| compound | symmetry | method | result |
|---|---|---|---|
| NbH10C4OS2Cl3 | No. 1 | r2SCAN+rVV10 | hole eff. mass (16° from [110]) 3.9 m₀; hole eff. mass (17° from [1−10]) 14 m₀; hole mass 11° off the ab-plane normal 48 m₀ |
| Ga3MnNa3O8 | No. 166 | r2SCAN+U | hole effective mass in the ab plane 1.8 m₀ |
| InMgScSe3 | No. 63 | r2SCAN+rVV10 | effective hole mass along the crystallographic c axis 0.64 m₀; effective hole mass parallel to b 1.4 m₀; effective hole mass parallel to a 1.8 m₀ |
| (CH6N3)(BF4) | R3m | r2SCAN+rVV10 | hole effective mass in the ab plane 5.1 m₀; effective hole mass along the crystallographic c axis 4.8 m₀ |
| CrFeLi2O8P2 | No. 11 | r2SCAN+U | effective hole mass parallel to b 7.8 m₀; valence-band hole effective mass at an angle of 2° to a 48 m₀ |
| Ca2FeReO6 | P21/c | r2SCAN+U | hole mass 3° off the ab-plane normal 0.69 m₀; effective hole mass parallel to b 6.3 m₀; valence-band hole effective mass at an angle of 3° to a 6.4 m₀ |
| F5MnV | No. 15 | r2SCAN+U | effective hole mass along the crystallographic c axis 2.5 m₀; effective mass of holes normal to the (100) plane 10 m₀ |
| O5Ti2Tl2 | No. 12 | DFT-r2SCAN | effective hole mass along the crystallographic c axis 1.0 m₀; effective hole mass parallel to b 2.3 m₀; effective mass of holes normal to the (100) plane 4.8 m₀ |
| BaILaO6 | No. 149 | DFT-r2SCAN | hole effective mass in the ab plane 1.6 m₀; effective hole mass along the crystallographic c axis 3.1 m₀ |
| C17H13FO4S | No. 2 | r2SCAN+rVV10 | valence-band hole effective mass at an angle of 4° to a 4.0 m₀; hole eff. mass (10° from [111]) 7.2 m₀ |
| O5Tl4W | No. 87 | DFT-r2SCAN | hole effective mass in the ab plane 0.95 m₀; effective hole mass along the crystallographic c axis 0.53 m₀ |
| CdPbRb2 | No. 63 | DFT-r2SCAN | effective hole mass parallel to a 0.60 m₀; effective hole mass along the crystallographic c axis 1.3 m₀; effective hole mass parallel to b 3.1 m₀ |
| PuRb3Te6U2 | No. 12 | r2SCAN+rVV10 | effective hole mass parallel to b 26 m₀ |
| Br9CdCs3Ge2 | No. 164 | r2SCAN+rVV10 | hole effective mass in the ab plane 0.67 m₀; effective hole mass along the crystallographic c axis 0.35 m₀ |
| Br2Cl2K2Pd | No. 65 | r2SCAN+rVV10 | effective hole mass along the crystallographic c axis 1.3 m₀; effective hole mass parallel to a 38 m₀ |
| Ag2TeO3 | P21/c | DFT-r2SCAN | valence-band hole effective mass at an angle of 6° to a 2.1 m₀; effective hole mass parallel to b 3.5 m₀; hole mass 6° off the ab-plane normal 4.4 m₀ |